Computed values

r2SCAN meta-GGA predicts that a (001)-oriented surface of monoclinic silver magnesium fluoride (Ag3MgF6) (space group P2_1/c) (Ag-terminated, with F beneath) has a tensile surface stress averaged over directions of -0.1 N/m.
r2SCAN meta-GGA predicts that the (100) surface of B20 FeGe (space group P213) (ending in Ge over Fe) has a tensile surface stress averaged over directions of 3.0 N/m.
r2SCAN meta-GGA predicts that the (111) surface of CsCl-type LaZn (space group Pm-3m) (ending in half a plane of Zn over La) has a tensile surface stress averaged over directions of 1.1 N/m.
r2SCAN meta-GGA predicts that the orthorhombic Y-Co-Ga compound YCoGa (101) surface (space group Pnma) (Y-terminated, with YGa beneath) has a tensile surface stress averaged over directions of 1.4 N/m.
r2SCAN meta-GGA predicts that the tetragonal Co-Pd compound CoPd3 (102) surface (space group P4/mmm) (Pd-terminated, with CoPd beneath) has a tensile surface stress averaged over directions of 1.8 N/m.
r2SCAN meta-GGA gives the Heusler Cu2TiIn (110) surface (Cu2TiIn-terminated, with Cu2TiIn beneath) a tensile surface stress averaged over directions of 2.8 N/m.
r2SCAN meta-GGA predicts that the orthorhombic Y-Sn compound YSn2 (001) surface (space group Cmcm) (YSn2-terminated, with YSn2 beneath) has a tensile surface stress averaged over directions of 1.4 N/m.
r2SCAN meta-GGA predicts that the (010) surface of Ba2IrPtIn4 (space group Amm2) (ending in Ba2IrPtIn4 over Ba2IrPtIn4) has a tensile surface stress averaged over directions of 0.7 N/m.
r2SCAN meta-GGA gives the rhombohedral AgBiSe2 (10-11) surface (space group R-3m) (terminated by half a layer of Ag, with Se beneath) a tensile surface stress averaged over directions of -0.4 N/m.
r2SCAN+rVV10 gives the (001) surface of TeSe2 (space group C2/m) (ending in half a plane of Te over Se) a tensile surface stress averaged over directions of -0.4 N/m.
r2SCAN meta-GGA gives the (010) surface of Bi2Ti4O11 (space group C2/m) (ending in Bi2Ti4O11 over Bi2Ti4O11) a tensile surface stress averaged over directions of 0.6 N/m.
r2SCAN meta-GGA predicts that the C14 TiCr2 (0001) surface (space group P6_3/mmc) (terminated by half a layer of Cr, with Ti beneath) has a tensile surface stress averaged over directions of 3.4 N/m.